single Sn atom on freestanding pristine monolayer 1H-NbS2 / RPBE on rev-vdW-DF2 geometries (remark: the same calculation in r2SCAN+rVV10 missed its lab check) / binding energy (at its deepest site, against the free atom, positive if bound) 3.46 eV / energy relative to the free atom (at the transition state for passing through) 1.93 eV